compound, case, method, remark, result
"NH2/NH-terminated β-Si3N4(10-10) (4.5 NH2/nm², 4.5 NH/nm²)", "etch step (*N)3Si(NH2) + HCl(g) → (*N)3SiCl + NH3(g) (HCl replacing NH2), cell area 1.32 nm²", r2SCAN+rVV10, this method missed its lab check on barriers; a higher saddle may lie on the way; a lower path may exist; the saddle covers only a later part of the step; the saddle covers only part of the step, "Ea,rev (from adsorbed products) 0.56 eV"
H/Ge(100)-(2×1) with H-Ge-Ge-H dimers, "etch step (*Ge)Ge(OH)3 + H2O(g) + NH3(g) → *GeH + Ge(OH)4(g) + NH3(g) (H2O breaking the last Ge-Ge back bond, with NH3 as the proton's relay; once the site has reacted with 2 H2O), cell area 1.28 nm²", RPBE//r2SCAN+rVV10, r2SCAN+rVV10 missed its lab check on barriers; may include the relief of strain in an etched pit, "Ea,rev (from adsorbed products) 0.73 eV"
interfacial Si dangling bond (O₂Si back-bonds) at the Si(110)/SiO2 interface, "1.4 Å into the amorphous SiO2 from interface 1, total charge 0, reaction: Si-H + HCl → Si-Cl + H2", r2SCAN+rVV10, one path at one site in one model; the products have a lower arrangement; not checked against measurements, reverse activation energy 1.63 eV; EFS − EIS -0.36 eV
Si dangling bond back-bonded to three O atoms near the interface of SiO2 on Si0.5Ge0.5(001) strained to Si, "3.6 Å into the amorphous SiO2 from interface 2, total charge 0, reaction: Si-H + H2O → Si-OH + H2", r2SCAN+rVV10, one path at one site in one model; an end point may not be fully relaxed; the products have a lower arrangement; not checked against measurements, reverse activation energy 2.00 eV; EFS − EIS -0.50 eV
SiO2(0001) (α-quartz) with a surface hydroxyl density of 9.7 nm⁻² in the form of geminal silanols, "etch step (*O)SiF3 + HF(g) + HF(g) → *OH + HF(g) + SiF4(g) (HF breaking the last Si-O back bond, with a second HF as the proton's relay; once the site has reacted with 1 HF), 1.44 nm² supercell", RPBE//r2SCAN+rVV10, r2SCAN+rVV10 missed its lab check on barriers; a higher saddle may lie on the way; other bonds change too; the saddle covers only a later part of the step; the saddle covers only part of the step, reverse activation barrier relative to the adsorbed products 0.95 eV
a Si dangling bond (backed by three C) near the interface of SiO2 on 4H-SiC(1-100), "0.2 Å into the 4H-SiC from interface 1, total charge 0, reaction: Si• + HF → Si-F + H", LC-ωPBE, "one path at one site in one model; the released atom ends up bonded, not free; a higher saddle may be missing; the products have a lower arrangement; not checked against measurements", reverse activation energy 0.82 eV